Simulation summary

With PBE, we obtain for the (110) 3C-carborundum surface (9.3 Å film, hydrogen-capped) a film thickness t between the outermost non-hydrogen atom centers of 7.711 Å and a shortest distance between non-H atoms of 1.874 Å.

With PBEsol, we obtain for the (110) surface of Sn in Ia-3 (8.4 Å film, hydrogen-capped) a film thickness t between the outermost non-hydrogen atom centers of 7.979 Å and a shortest distance between non-H atoms of 2.781 Å.

Calculations on the (10-10) wurtzite Si₀.₅Ge₀.₅ surface (13.6 Å film, hydrogen-capped) with PBEsol yield a film thickness t between the outermost non-hydrogen atom centers of 11.21 Å and a shortest distance between non-H atoms of 2.390 Å.

Calculations on the (0001) hexagonal diamond elemental silicon surface (12.7 Å film, hydrogen-capped) with PBE yield a film thickness t between the outermost non-hydrogen atom centers of 10.28 Å and a shortest distance between non-H atoms of 2.353 Å.

With PBE, we obtain for the (110) diamond-cubic germanium surface in No. 227 (14.3 Å film, hydrogen-capped) a film thickness t between the outermost non-hydrogen atom centers of 12.12 Å and a shortest distance between non-H atoms of 2.470 Å.